Computed values

Crystal	Symmetry	Case	Theory	Remark	Quadrupole coupling eQVzz/h of ¹⁴N [MHz]	Net spin on the atom (in its Voronoi cell) [electrons]
wurtzite AlN	P63mc	Y on Al's site next to interstitial H, charge 0, spin 1/2, about Cs symmetry, nucleus: N with 3 Al at 1.87 Å and 1 Y at 2.22 Å, 2.28 Å from the atom with the most spin	r²SCAN on HSE06 geometries	this charge is never the stable one	-1.02	0.041